Simulation summary

Q: What does MACE-MPA-0 (machine-learned potential) give for C at the N position in w-BN (P63mc) (1 out of 18)?
A: The substitution energy E_sub is 2.9 eV.

Q: What does PBEsol+D3(BJ) give for Pb substituting for Ga (site 2 of 2) in InGaSe2 (P3m1) (1 in 8) (remark: doubtful: it includes the strain energy of another functional's geometry)?
A: The substitution energy E_sub is 1.4 eV.

Task: estimate the r2SCAN result for Te at the Br position in Th2N2BrCl (P21/m) (1 out of 4).
Answer: substitution energy E_sub 3.0 eV

Task: estimate the PET-MAD-S 1.6+D3(BJ) (machine-learned potential) result for P at the S position in GeSSe (P3m1) (1 out of 9) (remark: doubtful: it relaxed to a cell whose proportions differ from the given one's by over 8%).
Answer: substitution energy E_sub 1.8 eV

Task: estimate the MACE-MPA-0 (machine-learned potential) result for O at the N position (site 2 of 5) in Ga6N5P (P3m1) (1 out of 15).
Answer: substitution energy E_sub -1.6 eV

Task: estimate the LDA result for In at the Si position (site 3 of 8) in SnGeSi4 (Cm) (1 out of 24) (remark: doubtful: it includes the strain energy of another functional's geometry).
Answer: substitution energy E_sub 0.8 eV

Task: estimate the r2SCAN result for C at the N position (site 4 of 4) in ordered Ge1.5Si1.5N4 (Imm2) (1 out of 16).
Answer: substitution energy E_sub 3.8 eV

Task: estimate the r2SCAN result for Nb at the Sn position (next to 3 S and 3 Se) in ordered SnS1.25Se0.75 (R3m) (1 out of 8).
Answer: substitution energy E_sub -1.0 eV